MACE-MPA-0 (machine-learned potential) gives triclinic SnZrNa$_4$Se$_6$ (space group P1) (remark: doubtful: the cell and its end members may not have kept one structure) an excess enthalpy over a mechanical mixture of P$\bar{1}$ Na$_2$SnSe$_3$ and P$\bar{1}$ Na$_2$ZrSe$_3$ of 18.17 meV atom⁻¹.